formula & symmetry & system & observed & theory & result \\
\hline
GaFe$_8$C$_4$ & I4/m, no. 87 & - & - & DFT-PBEsol & density 7.646 g/cm³; mean distance to the nearest neighbour 1.934 Å; lattice constant a 9.377 Å; lattice constant c 2.789 Å; mean distance from the C site to its 6 nearest neighbours 1.897 Å \\
Kr & P6$_3$/mmc, no. 194 & at a pressure of 0.5 GPa & Kr (solid, Fm-3m) at ambient pressure: electron mass 0.5 m_e (from Wannier series of methyl iodide impurity, impurity absorption spectra) & r²SCAN+D3(BJ) & electron effective mass 0.44 m_e \\
Al$_5$RhTa & P4/mmm, no. 123 & - & - & DFT (LDA) & density of states within about 0.2 eV of the Fermi level 0.454 states/eV per atom \\
ZnWO4 & I41/a & - & ZnWO4 (P2/c): formation enthalpy -1235 kJ/mol (298 K) & DFT-HSE06 & formation energy -1.8 eV/atom \\
Ir$_4$YMg & F$\bar{4}$3m, no. 216 & - & - & MACE-MPA-0 (machine-learned potential) & lowest optical phonon at the zone centre (negative if imaginary) 51.76 cm⁻¹ \\
La4BiAs2Te & P2/m & - & - & PET-MAD-S 1.6 (machine-learned potential) & lowest optical phonon at the zone centre (negative if imaginary) 58.15 cm⁻¹ \\
Hg$_3$CdZnS$_2$Te$_3$ & Pm, no. 6 & (001)-plane biaxial strain: -1% & - & MACE-MPA-0 (machine-learned potential) & energy relative to the unstrained cell 1.470 meV/atom; mean in-plane stress, positive in tension -0.754 GPa \\
In$_2$Ga$_3$SbN$_3$As$_3$ & P31m, no. 157 & - & - & MACE-MPA-0 (machine-learned potential) & volume 21 Å³/atom \\
γ′-AlNi$_3$ & - & +0.8% uniaxial deformation along [111] & - & PET-OMat-S (machine-learned potential) & energy relative to the unstrained cell 0.693 meV/atom; uniaxial stress, positive in tension 2.442 GPa \\
Si2HCl5 & P21/c & +3.6% uniaxial strain along [001] & - & r²SCAN+D4 & calculated band gap 5.4 eV \\
ordered Ba$_{0.75}$Sr$_{0.25}$Po & Pm$\bar{3}$m, no. 221 & - & - & vdW-DF-C09 & formation energy -1.7 eV/atom \\
Al$_2$CuCoRu$_2$Ti$_2$ & P$\bar{4}$m2, no. 115 & P$\bar{4}$m2-ordered, unlike-pair fraction 67% & - & DFT-r2SCAN & volume 13 Å³/atom \\